Task: estimate the r2SCAN meta-GGA result for the Ba1 N2 Si1 (010) surface (Cmce) (remark: on (010), next to Ba and N).
Answer: barrier to splitting adsorbed H2 in r2SCAN 0.05 eV, transition-state energy for splitting H2 in r2SCAN -0.07 eV and energy of H2's fragments side by side in r2SCAN -0.42 eV

Q: What does r2SCAN meta-GGA give for the (211) surface of FeCoSi2 (Fm-3m) (remark: on (211), next to Co)?
A: The barrier to splitting adsorbed H2 in r2SCAN is 0.13 eV and the transition-state energy for splitting H2 in r2SCAN is -0.30 eV.

Q: What does r2SCAN meta-GGA give for the (101) surface of BaSr2SiO5 (I4/mcm) (remark: on (101), next to O and Sr)?
A: The barrier to splitting adsorbed H2 in r2SCAN is 0.08 eV and the transition-state energy for splitting H2 in r2SCAN is -0.09 eV.

Task: estimate the r2SCAN meta-GGA result for the Hf1 Sn2 (11$\bar{2}$1) surface (P6$_{2}$22) (remark: on (11−21), next to Hf).
Answer: barrier to splitting adsorbed H2 in r2SCAN 0.32 eV, transition-state energy for splitting H2 in r2SCAN -0.11 eV and energy of H2's fragments side by side in r2SCAN -0.60 eV

Q: What does r2SCAN meta-GGA give for the (11-26) surface of Ni9Zn2Ga6Al (R-3) (remark: on (11−26), next to Ni)?
A: The barrier to splitting adsorbed H2 in r2SCAN is 0.13 eV, the transition-state energy for splitting H2 in r2SCAN is -0.02 eV and the energy of H2's fragments side by side in r2SCAN is -0.66 eV.

Task: estimate the r2SCAN meta-GGA result for the (001) surface of Rh4Pd4Zn6Te (P4mm) (remark: on the Pd side of (001), next to Pd).
Answer: barrier to splitting adsorbed H2 in r2SCAN 0.25 eV, transition-state energy for splitting H2 in r2SCAN -0.30 eV and energy of H2's fragments side by side in r2SCAN -0.69 eV

Q: What does r2SCAN meta-GGA give for the Bi2 Mg1 Ni1 Y1 (01$\bar{1}$8) surface (R3m) (remark: on the first side of (01−18), next to Ni)?
A: The barrier to splitting adsorbed H2 in r2SCAN is 0.20 eV, the transition-state energy for splitting H2 in r2SCAN is -0.32 eV and the energy of H2's fragments side by side in r2SCAN is -0.38 eV.

Task: estimate the r2SCAN meta-GGA result for the Mg2 O15 Ti7 (001) surface (P2$_{1}$/m) (remark: on (001), next to O and Ti).
Answer: barrier to splitting adsorbed H2 in r2SCAN 0.87 eV, barrier to splitting gaseous H2 in r2SCAN 0.75 eV and transition-state energy for splitting H2 in r2SCAN 0.75 eV

Q: What does r2SCAN meta-GGA give for the In4 Pd1 Rh3 (101) surface (I4/mmm) (remark: on the RhPdIn2 side of (101), next to Rh)?
A: The barrier to splitting adsorbed H2 in r2SCAN is 0.02 eV and the transition-state energy for splitting H2 in r2SCAN is -0.22 eV.

Q: What does r2SCAN meta-GGA give for the Al1 In1 Rh2 (110) surface (P4/mmm) (remark: on (110), next to Rh)?
A: The barrier to splitting adsorbed H2 in r2SCAN is 0.02 eV, the transition-state energy for splitting H2 in r2SCAN is -0.61 eV and the energy of H2's fragments side by side in r2SCAN is -0.75 eV.

Q: What does r2SCAN meta-GGA give for the Cu6 Pd25 S14 Tl1 (001) surface (Cm) (remark: on the Pd side of (001), next to Pd)?
A: The barrier to splitting adsorbed H2 in r2SCAN is 0.22 eV, the energy of H2's fragments side by side in r2SCAN is -0.50 eV and the transition-state energy for splitting H2 in r2SCAN is -0.35 eV.

Task: estimate the r2SCAN meta-GGA result for the S4 Sc4 Se1 (110) surface (C222$_{1}$) (remark: on (110), next to Sc).
Answer: barrier to splitting adsorbed H2 in r2SCAN 0.51 eV, barrier to splitting gaseous H2 in r2SCAN 0.27 eV, energy of H2's fragments side by side in r2SCAN 0.19 eV and transition-state energy for splitting H2 in r2SCAN 0.27 eV

Q: What does r2SCAN meta-GGA give for the (110) surface of zinc-blende AlP (F-43m) (remark: on (110), nearest to Al and P)?
A: The barrier to splitting adsorbed H2 in r2SCAN is 0.74 eV, the barrier to splitting gaseous H2 in r2SCAN is 0.65 eV and the transition-state energy for splitting H2 in r2SCAN is 0.65 eV.

Q: What does r2SCAN meta-GGA give for the As2 Ni12 Sb3 (10$\bar{1}$) surface (P2/m) (remark: on (10−1), next to Ni)?
A: The barrier to splitting adsorbed H2 in r2SCAN is 0.31 eV, the transition-state energy for splitting H2 in r2SCAN is -0.15 eV and the energy of H2's fragments side by side in r2SCAN is -0.56 eV.

Task: estimate the r2SCAN meta-GGA result for the Ga2 Mg1 Ni2 (11$\bar{2}$0) surface (P$\bar{3}$m1) (remark: on (11−20), next to Ni).
Answer: barrier to splitting adsorbed H2 in r2SCAN 0.02 eV, transition-state energy for splitting H2 in r2SCAN -0.34 eV and energy of H2's fragments side by side in r2SCAN -1.00 eV

Task: estimate the r2SCAN meta-GGA result for the Bi1 Ge1 Ni3 (0001) surface (P$\bar{6}$m2) (remark: on the Ni side of (0001), next to Ni).
Answer: barrier to splitting adsorbed H2 in r2SCAN 0.54 eV, transition-state energy for splitting H2 in r2SCAN -0.02 eV and energy of H2's fragments side by side in r2SCAN -0.10 eV

Q: What does r2SCAN meta-GGA give for the Mg1 N4 Ti3 (201) surface (Cmmm) (remark: on (201), next to N and Ti)?
A: The barrier to splitting adsorbed H2 in r2SCAN is 0.69 eV, the barrier to splitting gaseous H2 in r2SCAN is 0.62 eV, the energy of H2's fragments side by side in r2SCAN is 0.39 eV and the transition-state energy for splitting H2 in r2SCAN is 0.62 eV.

Task: estimate the r2SCAN meta-GGA result for the N5 Nb4 (001) surface (I4/m) (remark: on (001), next to N and Nb).
Answer: barrier to splitting adsorbed H2 in r2SCAN 0.61 eV, barrier to splitting gaseous H2 in r2SCAN 0.43 eV, energy of H2's fragments side by side in r2SCAN -0.21 eV and transition-state energy for splitting H2 in r2SCAN 0.43 eV

Q: What does r2SCAN meta-GGA give for the Al1 Ga1 Mo1 (001) surface (I4$_{1}$/amd) (remark: on (001), next to Mo)?
A: The barrier to splitting adsorbed H2 in r2SCAN is 0.08 eV, the energy of H2's fragments side by side in r2SCAN is -0.65 eV and the transition-state energy for splitting H2 in r2SCAN is -0.59 eV.

Q: What does r2SCAN meta-GGA give for the (0001) surface of RhTi3Se6 (P-31m) (remark: on (0001), next to Rh)?
A: The barrier to splitting adsorbed H2 in r2SCAN is 0.25 eV, the transition-state energy for splitting H2 in r2SCAN is -0.15 eV and the energy of H2's fragments side by side in r2SCAN is -0.29 eV.

Task: estimate the r2SCAN meta-GGA result for the titanium disilicide (116) surface (I4$_{1}$/amd) (remark: on (116), next to Ti).
Answer: barrier to splitting adsorbed H2 in r2SCAN 0.43 eV and transition-state energy for splitting H2 in r2SCAN -0.02 eV

Task: estimate the r2SCAN meta-GGA result for the Co4 Ge1 P3 (001) surface (P2$_{1}$/m) (remark: on (001), next to Co).
Answer: barrier to splitting adsorbed H2 in r2SCAN 0.23 eV and transition-state energy for splitting H2 in r2SCAN -0.12 eV

Task: estimate the r2SCAN meta-GGA result for the Gd6 O12 W1 (0001) surface (R$\bar{3}$) (remark: on (0001), nearest to Gd and O).
Answer: barrier to splitting adsorbed H2 in r2SCAN 0.79 eV, barrier to splitting gaseous H2 in r2SCAN 0.69 eV, energy of H2's fragments side by side in r2SCAN 0.68 eV and transition-state energy for splitting H2 in r2SCAN 0.69 eV

Q: What does r2SCAN meta-GGA give for the (100) surface of Tb3Pd3Ga8 (Imm2) (remark: on (100), nearest to Tb)?
A: The barrier to splitting adsorbed H2 in r2SCAN is 0.18 eV and the transition-state energy for splitting H2 in r2SCAN is -0.04 eV.

Q: What does r2SCAN meta-GGA give for the Al3 Cu2 Pd1 Rh1 Zn1 (110) surface (P4mm) (remark: on (110), next to Rh)?
A: The barrier to splitting adsorbed H2 in r2SCAN is 0.01 eV, the energy of H2's fragments side by side in r2SCAN is -0.61 eV and the transition-state energy for splitting H2 in r2SCAN is -0.38 eV.

Q: What does r2SCAN meta-GGA give for the Li5 Nb1 O5 (110) surface (C2/m) (remark: on (110), next to Nb and O)?
A: The barrier to splitting adsorbed H2 in r2SCAN is 0.67 eV, the barrier to splitting gaseous H2 in r2SCAN is 0.56 eV and the transition-state energy for splitting H2 in r2SCAN is 0.56 eV.

Task: estimate the r2SCAN meta-GGA result for the Ba1 Ga2 Se2 Te2 (011) surface (Cccm) (remark: on (011), next to Ga and Te).
Answer: barrier to splitting adsorbed H2 in r2SCAN 1.19 eV, barrier to splitting gaseous H2 in r2SCAN 1.09 eV, energy of H2's fragments side by side in r2SCAN 0.74 eV and transition-state energy for splitting H2 in r2SCAN 1.09 eV

Task: estimate the r2SCAN meta-GGA result for the Ge1 Pd8 S1 (001) surface (P$\bar{4}$) (remark: on (001), next to Pd).
Answer: barrier to splitting adsorbed H2 in r2SCAN 0.19 eV, transition-state energy for splitting H2 in r2SCAN -0.12 eV and energy of H2's fragments side by side in r2SCAN -0.91 eV

Q: What does r2SCAN meta-GGA give for the Ni1 Si3 Y1 (131) surface (Cmmm) (remark: on (131), next to Ni)?
A: The barrier to splitting adsorbed H2 in r2SCAN is 0.17 eV and the transition-state energy for splitting H2 in r2SCAN is -0.29 eV.

Task: estimate the r2SCAN meta-GGA result for the Bi1 Rh2 Sb1 (101) surface (Pmn2$_{1}$) (remark: on the Bi side of (101), next to Rh).
Answer: barrier to splitting adsorbed H2 in r2SCAN 0.01 eV, energy of H2's fragments side by side in r2SCAN -0.30 eV and transition-state energy for splitting H2 in r2SCAN -0.17 eV

Task: estimate the r2SCAN meta-GGA result for the Ba2 La1 O6 Re1 (112) surface (C2/m) (remark: on (112), nearest to O).
Answer: barrier to splitting adsorbed H2 in r2SCAN 0.11 eV and transition-state energy for splitting H2 in r2SCAN -0.01 eV

Q: What does r2SCAN meta-GGA give for the Cu1 Nb1 O3 (001) surface (C2/m) (remark: on (001), next to Cu and O)?
A: The barrier to splitting adsorbed H2 in r2SCAN is 0.21 eV and the transition-state energy for splitting H2 in r2SCAN is -0.09 eV.